Simulation summary

| crystal | space group | case | measured | functional | result |
|---|---|---|---|---|---|
| Th3P4-type Th3As4 | - | - | - | r2SCAN meta-GGA | ρ 9.37 g cm⁻³; energy above the lowest-energy combination of other phases -115 meV atom⁻¹; cohesive energy Ec 5.74 eV per atom |
| BaSr2Pd3 | Cmcm, orthorhombic | - | - | r²SCAN+rVV10 | ρ 6.32 g cm⁻³; cohesive energy Ec 3.81 eV per atom; DOS(EF) 0.161 per eV per atom |
| Mg(ClO4)2·4H2O | C2/m | - | - | r²SCAN+rVV10 | ρ 2.06 g cm⁻³; energy above the lowest-energy combination of other phases 36 meV atom⁻¹; cohesive energy Ec 3.36 eV per atom |
| DyMg3 | Fm-3m, cubic | - | - | r2SCAN meta-GGA | ρ 4.05 g cm⁻³; energy above the lowest-energy combination of other phases -17 meV atom⁻¹; DOS(EF) 0.46 per eV per atom |
| ordered PtI1.5Cl0.5 | P21/c, monoclinic | - | - | r²SCAN+rVV10 | ρ 7.44 g cm⁻³; cohesive energy Ec 3.24 eV per atom |
| NbCd3 | Pm-3m, cubic | - | - | DFT (PBEsol) | ρ 9.43 g cm⁻³; DOS(EF) 0.40 per eV per atom |
| LiGa2Te4 | P-3m1, trigonal | - | - | r2SCAN meta-GGA | ρ 5.13 g cm⁻³; energy above the lowest-energy combination of other phases 102 meV atom⁻¹; cohesive energy Ec 2.80 eV per atom; DOS(EF) 0.42 per eV per atom |
| thallium chloride (TlCl) | Pm-3m, cubic | - | density = 7 g/cm³ (CsCl type (B2)), cohesive energy = 508 kJ/mol (heats of formation) | r²SCAN+rVV10 | ρ 7.29 g cm⁻³; energy above the lowest-energy combination of other phases -217 meV atom⁻¹; cohesive energy Ec 3.05 eV per atom |
| Rh2SiTe2 | P-3m1, trigonal | - | - | r2SCAN meta-GGA | ρ 7.69 g cm⁻³; energy above the lowest-energy combination of other phases 179 meV atom⁻¹; cohesive energy Ec 4.46 eV per atom; DOS(EF) 0.51 per eV per atom |
| Na2MgS2 | P3m1 | - | - | r²SCAN+rVV10 | ρ 2.12 g cm⁻³; energy above the lowest-energy combination of other phases 82 meV atom⁻¹; cohesive energy Ec 3.42 eV per atom |
| Ca5Pt3 | I4/mcm, tetragonal | - | - | r2SCAN meta-GGA | ρ 6.46 g cm⁻³; energy above the lowest-energy combination of other phases 7 meV atom⁻¹; cohesive energy Ec 4.30 eV per atom; DOS(EF) 0.40 per eV per atom |
| KLaBe4N4 | P4/nbm, tetragonal | - | - | r²SCAN+rVV10 | ρ 3.62 g cm⁻³; energy above the lowest-energy combination of other phases -34 meV atom⁻¹; cohesive energy Ec 5.19 eV per atom |
| rock-salt sodium fluoride | Fm-3m, cubic | - | density = 2.8021 g/cm³ (villiaumite, X-ray), cohesive energy = 761 kJ/mol (heats of formation) | r2SCAN meta-GGA | ρ 2.88 g cm⁻³; energy above the lowest-energy combination of other phases -639 meV atom⁻¹; cohesive energy Ec 3.93 eV per atom |
| AcTlSi | Imma | - | - | r2SCAN meta-GGA | ρ 9.01 g cm⁻³; cohesive energy Ec 3.89 eV per atom; DOS(EF) 0.267 per eV per atom |
| SrSnN2 | I-42d | - | - | r2SCAN meta-GGA | ρ 5.72 g cm⁻³; energy above the lowest-energy combination of other phases 0 meV atom⁻¹; cohesive energy Ec 4.15 eV per atom |
| tetragonal scheelite bismuth vanadate | - | - | BiVO4 (pucherite, Pbcn): density = 6.69 g/cm³ | r2SCAN meta-GGA | ρ 7.06 g cm⁻³; energy above the lowest-energy combination of other phases -62 meV atom⁻¹; cohesive energy Ec 5.17 eV per atom |
| thallium tetrafluoroborate (TlBF4) | Pnma, orthorhombic | - | - | r²SCAN+rVV10 | ρ 5.47 g cm⁻³; energy above the lowest-energy combination of other phases -154 meV atom⁻¹; cohesive energy Ec 4.88 eV per atom |
| Ru5Ir3B4 | P-6m2 | - | - | r2SCAN meta-GGA | ρ 13.61 g cm⁻³; energy above the lowest-energy combination of other phases 56 meV atom⁻¹; cohesive energy Ec 6.66 eV per atom; DOS(EF) 0.52 per eV per atom |
| Li2PbF6 | P-31m | - | - | r²SCAN+rVV10 | ρ 5.60 g cm⁻³; energy above the lowest-energy combination of other phases -79 meV atom⁻¹; cohesive energy Ec 3.97 eV per atom |
| CaLaRh2Ge2 | Pmma, orthorhombic | - | - | r2SCAN meta-GGA | ρ 6.97 g cm⁻³; energy above the lowest-energy combination of other phases 54 meV atom⁻¹; cohesive energy Ec 4.97 eV per atom; DOS(EF) 0.51 per eV per atom |
| gallium antimonide (GaSb) | - | - | density = 5.614 g/cm³ (zincblende), cohesive energy = 134 kcal/mol (ZnS type, atomization enthalpy at 298 K, thermochemical cycle) | r²SCAN+rVV10 | ρ 5.59 g cm⁻³; energy above the lowest-energy combination of other phases -206 meV atom⁻¹; cohesive energy Ec 3.12 eV per atom |
| TaReO6 | R3 | - | - | r²SCAN+rVV10 | ρ 7.45 g cm⁻³; energy above the lowest-energy combination of other phases 20 meV atom⁻¹; cohesive energy Ec 6.46 eV per atom |
| OsGa2 | Fddd, orthorhombic | - | - | r²SCAN+rVV10 | ρ 13.04 g cm⁻³; energy above the lowest-energy combination of other phases 29 meV atom⁻¹; cohesive energy Ec 5.10 eV per atom |
| Be2InF7 | P21, monoclinic | - | - | r²SCAN+rVV10 | ρ 3.27 g cm⁻³; energy above the lowest-energy combination of other phases 32 meV atom⁻¹; cohesive energy Ec 4.88 eV per atom |
| CaPtGe3 | I4mm, tetragonal | - | - | r2SCAN meta-GGA | ρ 7.59 g cm⁻³; energy above the lowest-energy combination of other phases 38 meV atom⁻¹; cohesive energy Ec 4.47 eV per atom; DOS(EF) 0.28 per eV per atom |
| Cs4IBr3 | P4/mmm | - | - | r²SCAN+rVV10 | ρ 4.58 g cm⁻³; energy above the lowest-energy combination of other phases 9 meV atom⁻¹; cohesive energy Ec 3.11 eV per atom |
| Na2ZrI6 | R-3, rhombohedral | - | - | r²SCAN+rVV10 | ρ 4.40 g cm⁻³; energy above the lowest-energy combination of other phases -3 meV atom⁻¹; cohesive energy Ec 3.11 eV per atom |
| CsCl-type neptunium arsenide | - | - | - | r2SCAN meta-GGA | ρ 11.27 g cm⁻³; energy above the lowest-energy combination of other phases 357 meV atom⁻¹; cohesive energy Ec 4.64 eV per atom; DOS(EF) 0.89 per eV per atom |
| K2NaBiBr6 | P21/c, monoclinic | - | - | r2SCAN meta-GGA | ρ 3.87 g cm⁻³; cohesive energy Ec 2.82 eV per atom |
| ZnBeO2 | Pna21, orthorhombic | - | - | r²SCAN+rVV10 | ρ 4.94 g cm⁻³; energy above the lowest-energy combination of other phases 23 meV atom⁻¹; cohesive energy Ec 5.14 eV per atom |
| CsLa8Sb4 | P4/mmm, tetragonal | no spin | - | DFT (PBE) | ρ 5.08 g cm⁻³; cohesive energy Ec 4.13 eV per atom; DOS(EF) 1.03 per eV per atom |
| Ho3NiBi3 | I-4m2, tetragonal | - | - | r2SCAN meta-GGA | ρ 10.27 g cm⁻³; energy above the lowest-energy combination of other phases 28 meV atom⁻¹; DOS(EF) 0.13 per eV per atom |